Computed values

With revTPSS, we obtain for ScIn3S6 in #155 (ordered R32 structure with 38% unlike-atom pairs) (remark: doubtful: it includes the strain energy of another functional's geometry) an energy relative to the R3 ordering of -0.093 meV atom⁻¹.